hexagonal BN, substitutional oxygen on the nitrogen site (O_N), at the measured lattice, charge 0, spin 1/2, about Cs symmetry, nucleus: B with 2 N at 1.47 Å and 1 O at 1.61 Å, with the most spin
functional: HSE06
boron-11 quadrupole coupling constant (QCC): 2.71 MHz
EFG asymmetry parameter η: 0.10
local spin population from Voronoi analysis: 0.612 electrons
s-orbital spin population in the atom's PAW sphere: 0.074 electrons
net p-electron spin within the atom's projector augmented-wave sphere: 0.262 electrons